{"formula": "O vacancy with 2 added H atoms near the amorphous Al2O3/amorphous SiO2 interface", "case": "1.7 Å into the amorphous SiO2 from interface 1", "xc": "HISS", "remark": "one site in one model; shallow levels aren't counted; the passivant doesn't stay bonded at the defect; includes a wider rearrangement of the stack", "stable charge with the Fermi level at the VBM of amorphous Al2O3 [e]": 4, "stable charge with the Fermi level at the CBM of amorphous Al2O3 [e]": 0.00}